Calculated properties

According to binary-encounter-Bethe (BEB) theory on Hartree-Fock orbitals with an ωB97M-V threshold, gaseous Cu(hfac)2 (name: bis(hexafluoroacetylacetonato)copper) (remark: not checked against measurements) has a peak total electron-impact ionization cross section of 31.2 Å² and an electron energy at the peak of the ionization cross section of 117 eV.